| Formula | Symmetry | System | Functional | Remark | Result |
|---|---|---|---|---|---|
| HfO2 | Pca21 | interstitial Cu | DD-RSH-CAM | a lower state may be missing; the carriers may be the host's own; this method missed its lab check on levels | emission width at 300 K (electron capture at charge +2) 0.77 eV |
| reaction Cu(dmap)2* → Cu(CH3N(CH3)CH2CH(CH2)O)(dmap)* + H* on Al-terminated θ-CuAl2(001) precovered with 3.8 CH3 per nm² | - | 1.83 nm² cell, dmap: 1-dimethylamino-2-propoxide | optB88-vdW//rev-vdW-DF2 | the same calculation in rev-vdW-DF2 missed its lab check on clean surfaces' barriers; the surface itself rearranges; the layer rearranges into a higher form than its reference, and a lower one may exist; the search may have missed a lower arrangement of the layer; it binds differently on the clean surface | energy of the transition state less that on the clean surface, both relative to the gas -0.14 eV |